Simulation summary

| compound | case | method | remark | bonded O–Ga distance [Å] | bonded O–In distance [Å] | substrate–adsorbate bond distance d(O–Si) [Å] |
|---|---|---|---|---|---|---|
| bare amorphous InGaZnO4 | surface O atom (bonded to Ga and In, and to Si of the adsorbate; 0.1 Å below the adsorbate-free surface's top heavy atom) beside intact adsorbed SiH3(NMe2), coverage 0.86 per nm² | r²SCAN+rVV10 | one small patch, and a learned potential made the glass; at best metastable, as a reacted form is lower | 1.83 | 2.12 | 1.80 |